Simulation summary

With r2SCAN+rVV10, we obtain for TlHS4 (space group P-1) a hole effective mass along a direction 20° from [1−11] of 0.77 m_0, an effective hole mass at 28 degrees from the direction perpendicular to the a–c plane of 3.0 m_0 and a hole effective mass along a direction 12° from [11−1] of 3.7 m_0.
Calculations on SrSb3Se6 (space group P21/m) with hybrid DFT (HSE06) yield a calculated E_g (with SOC) of 0.00 eV.
Calculations on BaAgSb (barium silver antimonide) (space group R3m) with r2SCAN+rVV10 yield a CBM effective mass of 0.78 m_0.
Calculations on Tl4AgPu3S8 (thallium silver plutonium sulfide) (space group R-3m) with r2SCAN+rVV10 yield a d_NN(Pu–S) of 2.72 Å, a d_NN(Ag–S) of 2.79 Å and a d_NN(Tl–S) of 3.16 Å.
Calculations on Ba3YGa2O8 (barium yttrium gallium oxide) (space group C2/m) with hybrid DFT (HSE06) yield a calculated E_g (direct) of 2.78 eV.
Calculations on Li8NbO6 (lithium niobium oxide) (space group P-1) with hybrid DFT (HSE06) yield a highest Nb on-site moment magnitude within atom-centered spheres of 0.47 μ_B.
Calculations on the Nd-Mg-Ag compound NdMg2Ag (space group Fm-3m) with DFT (r2SCAN) yield a Bader volume averaged over Nd sites of 26.8 Å³, a Bader volume averaged over Mg sites of 11.5 Å³ and a Bader volume averaged over Ag sites of 41.1 Å³.
With r2SCAN+SOC, we obtain for m-hafnia a valence-band spin splitting of 0.00 meV, a valence-band linear Rashba/Dresselhaus spin-splitting coefficient of 0.00 eV Å, a conduction-electron spin splitting of 0.00 meV and a SOC-induced spin-splitting parameter α (conduction band) of 0.00 eV Å.